First-principles data

Crystal, Symmetry, Functional, Result, experimental value
tetragonal Na3LaN, "P4/nmm, #129", DFT (r2SCAN), mass per unit volume 2.49 g cm⁻³; ΔE vs. competing phases 33 meV/atom; cohesive energy (E_coh) 2.97 eV per atom; total DOS at the Fermi energy 0.31 per eV per atom, -
cubic PrH2, "Fm-3m, #225", DFT (r2SCAN), mass per unit volume 5.53 g cm⁻³; ΔE vs. competing phases -22 meV/atom; total DOS at the Fermi energy 0.26 per eV per atom, density 5.65 g/cm³
tetragonal Ti3WIr4, "I4/mmm, #139", DFT (r2SCAN), mass per unit volume 15.29 g cm⁻³; ΔE vs. competing phases 109 meV/atom; cohesive energy (E_coh) 7.02 eV per atom; total DOS at the Fermi energy 0.86 per eV per atom, -
rhombohedral Ag3HgVO4, "R3m, #160", DFT (r2SCAN), mass per unit volume 6.43 g cm⁻³; ΔE vs. competing phases 40 meV/atom; cohesive energy (E_coh) 3.93 eV per atom, -
monoclinic SrPbDyTaO6, "P21/c, #14", DFT (r2SCAN), mass per unit volume 8.46 g cm⁻³, -
hexagonal Ta2PtC, "P63/mmc, #194", DFT (r2SCAN), mass per unit volume 16.68 g cm⁻³; ΔE vs. competing phases 80 meV/atom; cohesive energy (E_coh) 7.97 eV per atom; total DOS at the Fermi energy 0.67 per eV per atom, -
tetragonal LiCaAg2SnBi, "P-4m2, #115", DFT (r2SCAN), mass per unit volume 6.48 g cm⁻³; ΔE vs. competing phases 168 meV/atom; cohesive energy (E_coh) 2.81 eV per atom; total DOS at the Fermi energy 0.42 per eV per atom, -
hexagonal NaC6, "P6/mmm, #191", r2SCAN+rVV10, mass per unit volume 2.20 g cm⁻³; ΔE vs. competing phases 18 meV/atom; cohesive energy (E_coh) 6.75 eV per atom; total DOS at the Fermi energy 0.22 per eV per atom, -
hexagonal AlS, "P63/mmc, #194", DFT (r2SCAN), mass per unit volume 2.16 g cm⁻³; ΔE vs. competing phases 18 meV/atom; cohesive energy (E_coh) 4.29 eV per atom, -
rhombohedral AgSbTe3, "R-3m, #166", r2SCAN+D4, mass per unit volume 7.15 g cm⁻³; ΔE vs. competing phases 50 meV/atom; total DOS at the Fermi energy 0.49 per eV per atom, -
MgHf2N3, C2/m, DFT (r2SCAN), mass per unit volume 10.42 g cm⁻³; ΔE vs. competing phases 29 meV/atom; cohesive energy (E_coh) 6.55 eV per atom; total DOS at the Fermi energy 0.21 per eV per atom, -
triclinic Al19CrO30, "P1, #1", r2SCAN+U, mass per unit volume 4.05 g cm⁻³; ΔE vs. competing phases 5 meV/atom, -